| Compound | Space group | System | Method | Remark | Result |
|---|---|---|---|---|---|
| Ta₄WC₅ (100) | C2/m | 4.5 Å thick film | vdW-DF-cx | - | work function φ 4.2 eV |
| cuprite (red copper oxide) | - | tellurium on the copper site (TeCu), 1/16 substitution | LDA | doubtful: it includes the strain energy of another functional's geometry | energy of substitution 0.9 eV |
| Ni2Fe2Pd3 | Cm | - | PBEsol | - | lattice parameter along the a axis 4.568 Å; unit-cell parameter b 2.638 Å; c 14.84 Å; D_calc 10.24 g/cm3; average distance from each atom to its closest neighbor 2.542 Å; mean Pd–neighbor distance (12 nearest neighbors) 2.662 Å |
| SrAgZn₂In | C2 | - | vdW-DF3-opt2 | - | electronic density of states near the Fermi level (within about 0.4 eV) 0.504 states/eV per atom |
| Cd3STe2 | P3m1 | (11-20) surface, 6.6 Å film | HSE06 | - | VBM depth below vacuum 5.9 eV |
| CoNi₂Cu | I4/mmm | - | EAM (force field) | - | mean atomic volume 11 Å³/atom |
| BeAg₂SnSe₄ | I4̄2m | bismuth on the tin site (BiSn), 1/4 substitution | r2SCAN | - | lattice parameter along the a axis 5.603 Å; c 12.62 Å; mean dopant-site bond length (CN = 4) 2.763 Å; relative change in volume per atom 1.180 % |
| Ga3AlSb4 | Pm | In substituting for Al, 1 in 4 | vdW-DF-cx | - | theoretical HOMO-LUMO energy gap ΔEHL 0.000 eV |